Calculated properties

r2SCAN+rVV10 run on Na₃Sr₃AlP₄ (P6₃mc, hexagonal) finished: density of states effective mass for electrons = 0.35 mₑ, conduction band effective density of states Nc at room temperature = 5.1e+18 per cm³, gap to the next-higher conduction band = 0.60 eV, hole effective mass = 0.83 mₑ, hole density-of-states effective mass = 0.94 mₑ, Nv at room temperature = 2.3e+19 per cm³
r2SCAN+U run on BaUO3 (Imma) finished: density of states effective mass for electrons = 2.6 mₑ, conduction band effective density of states Nc at room temperature = 1.1e+20 per cm³, energy separation to the next conduction band of the same spin = 0.02 eV, hole effective mass = 5.8 mₑ, hole density-of-states effective mass = 5.9 mₑ, Nv at room temperature = 3.6e+20 per cm³
r2SCAN run on YGeF₇ (P2₁, monoclinic) finished: density of states effective mass for electrons = 0.82 mₑ, conduction band effective density of states Nc at room temperature = 1.9e+19 per cm³, gap to the next-higher conduction band = 0.77 eV, hole effective mass = 28 mₑ, hole density-of-states effective mass = 21 mₑ, Nv at room temperature = 2.4e+21 per cm³
r2SCAN+rVV10 run on CsAgCl2 (P4/nmm) finished: density of states effective mass for electrons = 0.37 mₑ, conduction band effective density of states Nc at room temperature = 5.5e+18 per cm³, gap to the next-higher conduction band = 0.76 eV, hole effective mass = 1.7 mₑ, hole density-of-states effective mass = 6.1 mₑ, Nv at room temperature = 3.8e+20 per cm³
r2SCAN+U+rVV10 run on RbCuMoCl₆ (C2, monoclinic) finished: density of states effective mass for electrons = 11 mₑ, conduction band effective density of states Nc at room temperature = 9.2e+20 per cm³, energy separation to the next conduction band of the same spin = 2.79 eV, hole effective mass = 12 mₑ, hole density-of-states effective mass = 7.9 mₑ, Nv at room temperature = 5.6e+20 per cm³
r2SCAN run on RaYbSi₄N₇ (P6₃mc, hexagonal) finished: density of states effective mass for electrons = 17 mₑ, conduction band effective density of states Nc at room temperature = 1.8e+21 per cm³, energy separation to the next conduction band of the same spin = 0.00 eV, hole effective mass = 2.4 mₑ, hole density-of-states effective mass = 6.2 mₑ, Nv at room temperature = 3.9e+20 per cm³
r2SCAN+rVV10 run on RaPb₂Br₆ (P-31m, trigonal) finished: density of states effective mass for electrons = 0.53 mₑ, conduction band effective density of states Nc at room temperature = 9.7e+18 per cm³, gap to the next-higher conduction band = 0.66 eV, hole effective mass = 2.6 mₑ, hole density-of-states effective mass = 3.0 mₑ, Nv at room temperature = 1.3e+20 per cm³
r2SCAN+U+rVV10 run on YFeF₆ (C2/m, monoclinic) finished: density of states effective mass for electrons = 37 mₑ, conduction band effective density of states Nc at room temperature = 5.6e+21 per cm³, energy separation to the next conduction band of the same spin = 0.00 eV, hole effective mass = 9.0 mₑ, hole density-of-states effective mass = 11 mₑ, Nv at room temperature = 8.7e+20 per cm³
r2SCAN+rVV10 run on Ba₂CdBr₆ (P2₁/c, monoclinic) finished: density of states effective mass for electrons = 0.54 mₑ, conduction band effective density of states Nc at room temperature = 9.9e+18 per cm³, gap to the next-higher conduction band = 0.57 eV, hole effective mass = 5.1 mₑ, hole density-of-states effective mass = 7.1 mₑ, Nv at room temperature = 4.7e+20 per cm³
r2SCAN+U+rVV10 run on Rb₂MnBr₄ (P2₁/m, monoclinic) finished: density of states effective mass for electrons = 0.42 mₑ, conduction band effective density of states Nc at room temperature = 6.9e+18 per cm³, energy separation to the next conduction band of the same spin = 0.31 eV, hole effective mass = 3.5 mₑ, hole density-of-states effective mass = 5.1 mₑ, Nv at room temperature = 2.9e+20 per cm³
r2SCAN+rVV10 run on Tl₂HfBr₆ (R-3, rhombohedral) finished: density of states effective mass for electrons = 4.8 mₑ, conduction band effective density of states Nc at room temperature = 2.7e+20 per cm³, gap to the next-higher conduction band = 0.00 eV, hole effective mass = 2.1 mₑ, hole density-of-states effective mass = 5.9 mₑ, Nv at room temperature = 3.6e+20 per cm³
r2SCAN+rVV10 run on C₁₂H₂₈BrN (I-4, tetragonal) finished: density of states effective mass for electrons = 1.0 mₑ, conduction band effective density of states Nc at room temperature = 2.5e+19 per cm³, gap to the next-higher conduction band = 1.19 eV, hole effective mass = 25 mₑ, hole density-of-states effective mass = 18 mₑ, Nv at room temperature = 1.9e+21 per cm³